Computed values

1. diyttrium trisulfate (Pbcn): HSE06 hybrid DFT theoretical least direct gap 7.74 eV, theoretical band gap with spin-orbit coupling 7.74 eV
2. CsK2Cu3P2 (R-3m): HSE06 hybrid DFT theoretical least direct gap 1.98 eV, theoretical band gap with spin-orbit coupling 1.92 eV
3. KTi2Cl7 (P21/m): HSE06 hybrid DFT theoretical least direct gap 2.75 eV
4. K3Al2Sb3 (Cmcm): HSE06 hybrid DFT theoretical least direct gap 1.09 eV, theoretical band gap with spin-orbit coupling 1.08 eV, theoretical least direct gap with spin-orbit coupling 1.08 eV
5. La5InSe8 (I-4): HSE06 hybrid DFT theoretical least direct gap 1.67 eV, theoretical band gap with spin-orbit coupling 1.26 eV
6. KTlF3 (P-1): HSE06 hybrid DFT theoretical least direct gap 4.21 eV, theoretical band gap with spin-orbit coupling 3.77 eV, theoretical least direct gap with spin-orbit coupling 4.19 eV
7. ZnAl2Te2Se2 (P1): HSE06 hybrid DFT theoretical least direct gap 2.78 eV, theoretical band gap with spin-orbit coupling 2.62 eV, theoretical least direct gap with spin-orbit coupling 2.62 eV
8. Cs2TlIn3F12 (R-3m): HSE06 hybrid DFT theoretical least direct gap 5.31 eV, theoretical band gap with spin-orbit coupling 5.21 eV, theoretical least direct gap with spin-orbit coupling 5.27 eV
9. Na14Mn2O9 (P-3): HSE06 hybrid DFT theoretical least direct gap 1.97 eV
10. Ba2AcNpS6 (P21/c): r2SCAN+rVV10 theoretical least direct gap 0.87 eV, theoretical band gap with spin-orbit coupling 0.79 eV
11. Ba2PuRuO6 (Fm-3m): HSE06 hybrid DFT theoretical least direct gap 1.34 eV
12. AcHBrCl (R3m): HSE06 hybrid DFT theoretical least direct gap 5.61 eV, theoretical band gap with spin-orbit coupling 5.41 eV, theoretical least direct gap with spin-orbit coupling 5.59 eV
13. Ba5P2OSe (Cmc21): HSE06 hybrid DFT theoretical least direct gap 1.25 eV, theoretical band gap with spin-orbit coupling 1.23 eV
14. HfNb3O6 (R-3): HSE06 hybrid DFT theoretical least direct gap 2.23 eV, theoretical band gap with spin-orbit coupling 2.00 eV, theoretical least direct gap with spin-orbit coupling 2.22 eV
15. SrCaN2 (C2/m): HSE06 hybrid DFT theoretical least direct gap 1.36 eV
16. Na2PbHf3O8 (R3m): HSE06 hybrid DFT theoretical least direct gap 4.91 eV, theoretical band gap with spin-orbit coupling 4.38 eV, theoretical least direct gap with spin-orbit coupling 4.46 eV